DFT results

Calculations on Mg2Hf6CN7 [Fm-3m] with r2SCAN yield a transparency bandwidth above the lowest plasmon energy of 0.00 eV, a width of the hyperbolic energy window of 0.00 eV, a CIELAB chroma of 53, a L* of 62, a red–green coordinate a* of 5 and a CIELAB yellow-blue coordinate b* of 53.
Calculations on Ca2Y3Se4I2 [P-3m1] with r2SCAN+rVV10 yield a transparency bandwidth above the lowest plasmon energy of 1.85 eV, a width of the hyperbolic energy window of 0.60 eV, a CIELAB chroma of 43, a L* of 37, a red–green coordinate a* of 43 and a CIELAB yellow-blue coordinate b* of 8.
With r2SCAN, we obtain for Na5Li2Te2 [P4/nmm] a transparency bandwidth above the lowest plasmon energy of 1.73 eV, a width of the hyperbolic energy window of 0.47 eV, a CIELAB chroma of 52, a L* of 48, a red–green coordinate a* of 30 and a CIELAB yellow-blue coordinate b* of 43.
With r2SCAN, we obtain for Ca6Ta7N14 [R-3] a transparency bandwidth above the lowest plasmon energy of 0.00 eV, a width of the hyperbolic energy window of 0.28 eV, a CIELAB chroma of 16, a L* of 52, a red–green coordinate a* of -6 and a CIELAB yellow-blue coordinate b* of -15.
With r2SCAN, we obtain for CaLaO2 [I41/amd] a transparency bandwidth above the lowest plasmon energy of 0.21 eV, a width of the hyperbolic energy window of 0.00 eV, a CIELAB chroma of 74, a L* of 74, a red–green coordinate a* of 24 and a CIELAB yellow-blue coordinate b* of 70.
Calculations on Nd14Bi6O15 [Amm2] with r2SCAN yield a transparency bandwidth above the lowest plasmon energy of 0.59 eV, a width of the hyperbolic energy window of 1.74 eV, a CIELAB chroma of 37, a L* of 46, a red–green coordinate a* of 37 and a CIELAB yellow-blue coordinate b* of -5.
Calculations on KSrNbWO6 [Pmmm] with r2SCAN yield a transparency bandwidth above the lowest plasmon energy of 1.95 eV, a width of the hyperbolic energy window of 0.00 eV, a CIELAB chroma of 107, a L* of 77, a red–green coordinate a* of 11 and a CIELAB yellow-blue coordinate b* of 106.
With r2SCAN+rVV10, we obtain for Ba4Bi3HgO12 [R-3c] a transparency bandwidth above the lowest plasmon energy of 0.00 eV, a width of the hyperbolic energy window of 0.00 eV, a CIELAB chroma of 6, a L* of 48, a red–green coordinate a* of -2 and a CIELAB yellow-blue coordinate b* of -6.
Calculations on NaMgPdAgSb2 [Pmm2] with r2SCAN+rVV10 yield a transparency bandwidth above the lowest plasmon energy of 0.00 eV, a width of the hyperbolic energy window of 0.00 eV, a CIELAB chroma of 44, a L* of 51, a red–green coordinate a* of 39 and a CIELAB yellow-blue coordinate b* of -19.
Calculations on Ba3C6F5 [P3m1] with r2SCAN yield a transparency bandwidth above the lowest plasmon energy of 1.46 eV, a width of the hyperbolic energy window of 1.45 eV, a CIELAB chroma of 71, a L* of 54, a red–green coordinate a* of 44 and a CIELAB yellow-blue coordinate b* of 56.
With r2SCAN, we obtain for Pr2Sc3S6 [C2/m] a transparency bandwidth above the lowest plasmon energy of 0.85 eV, a width of the hyperbolic energy window of 0.00 eV, a CIELAB chroma of 33, a L* of 37, a red–green coordinate a* of 31 and a CIELAB yellow-blue coordinate b* of -9.
With r2SCAN, we obtain for silver dichloride (AgCl2) [I41/amd] a transparency bandwidth above the lowest plasmon energy of 2.85 eV, a width of the hyperbolic energy window of 1.23 eV, a CIELAB chroma of 41, a L* of 81, a red–green coordinate a* of -13 and a CIELAB yellow-blue coordinate b* of 39.
With r2SCAN, we obtain for La2ZnO2 [I4/mmm] a transparency bandwidth above the lowest plasmon energy of 0.00 eV, a width of the hyperbolic energy window of 0.08 eV, a CIELAB chroma of 15, a L* of 56, a red–green coordinate a* of -13 and a CIELAB yellow-blue coordinate b* of 7.
Calculations on NaSr2Ta3O9 [P-3c1] with r2SCAN yield a transparency bandwidth above the lowest plasmon energy of 3.07 eV, a width of the hyperbolic energy window of 0.00 eV, a CIELAB chroma of 86, a L* of 51, a red–green coordinate a* of 63 and a CIELAB yellow-blue coordinate b* of 58.
With r2SCAN, we obtain for Sn2Se3 [P-3m1] a transparency bandwidth above the lowest plasmon energy of 0.00 eV, a width of the hyperbolic energy window of 0.00 eV, a CIELAB chroma of 0.0, a L* of 68, a red–green coordinate a* of 0.00 and a CIELAB yellow-blue coordinate b* of 0.0.
With r2SCAN, we obtain for Lu5Zr2TiN8 [R-3m] a transparency bandwidth above the lowest plasmon energy of 0.00 eV, a width of the hyperbolic energy window of 0.00 eV, a CIELAB chroma of 12, a L* of 49, a red–green coordinate a* of 12 and a CIELAB yellow-blue coordinate b* of 1.
With r2SCAN+rVV10, we obtain for LaCuPO [P4/nmm] a transparency bandwidth above the lowest plasmon energy of 0.43 eV, a width of the hyperbolic energy window of 1.09 eV, a CIELAB chroma of 5, a L* of 59, a red–green coordinate a* of -4 and a CIELAB yellow-blue coordinate b* of 4.
Calculations on In5SnO8 [F-43m] with r2SCAN+rVV10 yield a transparency bandwidth above the lowest plasmon energy of 0.38 eV, a width of the hyperbolic energy window of 0.00 eV, a CIELAB chroma of 24, a L* of 59, a red–green coordinate a* of -20 and a CIELAB yellow-blue coordinate b* of 12.
Calculations on Mo3O7F2 [C2] with r2SCAN yield a transparency bandwidth above the lowest plasmon energy of 0.85 eV, a width of the hyperbolic energy window of 0.00 eV, a CIELAB chroma of 42, a L* of 34, a red–green coordinate a* of 40 and a CIELAB yellow-blue coordinate b* of -12.
Calculations on Rb6K6WO6 [R-3] with r2SCAN yield a transparency bandwidth above the lowest plasmon energy of 2.67 eV, a width of the hyperbolic energy window of 0.00 eV, a CIELAB chroma of 50, a L* of 38, a red–green coordinate a* of 36 and a CIELAB yellow-blue coordinate b* of 35.
With r2SCAN, we obtain for Rb2LiCu5Se6 [P-4m2] a transparency bandwidth above the lowest plasmon energy of 0.00 eV, a width of the hyperbolic energy window of 0.00 eV, a CIELAB chroma of 29, a L* of 37, a red–green coordinate a* of 29 and a CIELAB yellow-blue coordinate b* of 1.
With r2SCAN, we obtain for CaSc2Se3 [P-3m1] a transparency bandwidth above the lowest plasmon energy of 0.00 eV, a width of the hyperbolic energy window of 0.59 eV, a CIELAB chroma of 38, a L* of 54, a red–green coordinate a* of 22 and a CIELAB yellow-blue coordinate b* of 31.
With r2SCAN, we obtain for Nb2ON2F [Cmmm] a transparency bandwidth above the lowest plasmon energy of 0.13 eV, a width of the hyperbolic energy window of 0.47 eV, a CIELAB chroma of 13, a L* of 46, a red–green coordinate a* of 0.00 and a CIELAB yellow-blue coordinate b* of -13.
With r2SCAN, we obtain for KWN2 [P4/nmm] a transparency bandwidth above the lowest plasmon energy of 0.52 eV, a width of the hyperbolic energy window of 0.86 eV, a CIELAB chroma of 7, a L* of 55, a red–green coordinate a* of -6 and a CIELAB yellow-blue coordinate b* of 2.